Calculated properties

| crystal | system | functional | shortest nonbonded distance from adsorbate C to surface Zn [Å] | largest change in C-H bond length on adsorption [Å] |
|---|---|---|---|---|
| CH₄/zb-ZnS(110) (clean) | molecular adsorption, coverage 0.82 nm⁻² | r2SCAN+rVV10 | 2.92 | 0.006 |